Simulation summary

Q: What does PBE0-D3(BJ)/SMD//B3LYP-D4 give for OH⁻-induced splitting of the B–O bond in the borosilicate glass model BF$_2$-OSi(OH)$_3$ under aqueous conditions (3 extra explicit H2O, [etchant] = 1 M, associative pathway) (remark: this method missed its lab check)?
A: The ΔG$_{RC}$ relative to isolated reactants (T = 25 °C) is -26.2 kJ mol⁻¹, the G$_{rel}$ of the intermediate (adduct, 25 °C, separated reactants as reference) is -109.9 kJ mol⁻¹ and the Gibbs free energy change from the separated reactants to the product complex at 25 °C is -108.5 kJ mol⁻¹.

Task: estimate the transition-state theory on r²SCAN+rVV10 result for (cyclopentadienyl)tris(dimethylamido)hafnium adsorbed on a full inhibitor layer of 2,2,6,6-tetramethyl-3,5-heptanedione (enol) (bound by Hthd + OH* → C11H19O2* + H2O; 1.7 per nm²), less one molecule per cell, on a-HfO$_2$ (6.7 OH/nm²) (1.19 nm² of surface per supercell) (remark: not checked against measurements; one patch of a glass that a learned potential made; with estimated vibrations).
Answer: Arrhenius parameter E$_a$ of molecular desorption at 250 °C 1.02 eV, log₁₀ of the Arrhenius prefactor for desorption of the intact molecule, in s⁻¹, at 250 °C 19.1, log10 k$_{des}$ (k$_{des}$ in s⁻¹) for desorption of the intact molecule at 150 °C 6.9, log10 k$_{des}$ (k$_{des}$ in s⁻¹) for desorption of the intact molecule at 250 °C 9.2 and log10 k$_{des}$ (k$_{des}$ in s⁻¹) for desorption of the intact molecule at 350 °C 10.8